Simulation summary

* InPSZn in R3m, zinc-site aluminum, in the growth that favours it most: r2SCAN with HSE06 band edges ΔEf(q = +1) with the Fermi energy at the VBM -0.75 eV, ΔEf(q = 0) with the Fermi energy at the VBM 0.93 eV
* Be2GeSiP4 in I-4, Ge vacancy, in the growth that favours it most: r2SCAN with HSE06 band edges (remark: further charges may be stable) ΔEf(q = +2) with the Fermi energy at the VBM 1.72 eV, ΔEf(q = +1) with the Fermi energy at the VBM 2.00 eV, ΔEf(q = 0) with the Fermi energy at the VBM 2.81 eV, ΔEf(q = -1) with the Fermi energy at the VBM 4.89 eV, ΔEf(q = -2) with the Fermi energy at the VBM 6.34 eV, ΔEf(q = -3) with the Fermi energy at the VBM 8.23 eV
* Ga2MgN4Si in I-42m, nitrogen vacancy: r2SCAN with HSE06 band edges no-phonon line energy for hole trapping by the defect in charge state 0 3.25 eV, Franck–Condon shift for hole capture at charge 0 0.70 eV, mean phonon energy ħω for hole capture at q = 0 62 meV, HR factor S, lower limit (h⁺ capture, charge state 0) 11.3, classical barrier ΔEb for non-radiative hole capture in the 0 charge state 2.33 eV, luminescence band maximum for radiative capture of a hole by the defect with charge 0 2.55 eV
* ordered Hf0.75Ti0.25O2 in I-42m, oxygen-site chlorine, site 8i at 0.22 0.22 0.41: r2SCAN with HSE06 band edges trap level Et − Ev (0/+) 4.29 eV, trap depth Ec − Et (0/+) 0.87 eV
* YO(NO3) in Aem2: r2SCAN+rVV10 volume per atom 12.0 A^3/atom
* β-N4Si3 in P63/m, pair made of silicon-site carbon and nitrogen-site oxygen: HSE (remark: C_Si–O_N(-7) can rearrange into a lower defect; the host may rearrange around C_Si–O_N(-7); C_Si–O_N(-7) may not be converged; some electrons of C_Si–O_N(-7) may be the host's own) metastable trap level Et − Ev (7-/6-) 5.42 eV, metastable trap depth Ec − Et (7-/6-) 0.35 eV
* Li3O4Ta (010) in Pmn21, outermost layer 2 Li, subsurface 2 O: r²SCAN occupied surface-state level above the bulk VBM 0.17 eV, surface LUMO depth below the bulk conduction band minimum 0.17 eV, directionally averaged tensile surface stress -0.2 N/m
* AgCa6Ni2 in Immm: r²SCAN formation energy per atom -0.08 eV/atom
* Sc2GeO5 in C2/c, (110) surface, ending in O over 2 O, from the bulk band edges: HSE ionization potential 8.05 eV
* Sm5Ir2 in C2/c, (110) surface, ending in Sm over Ir: r²SCAN work function Φ 2.84 eV
* Bi2In2Se5 in P-3m1, (0001) surface, ending in Se over Bi: r2SCAN+rVV10 displacement of surface selenium atoms away from the middle of the slab -0.01 Å
* Ru2Si (001) in C2/m, outermost layer Ru, subsurface Ru and Si: r²SCAN directionally averaged tensile surface stress 0.8 N/m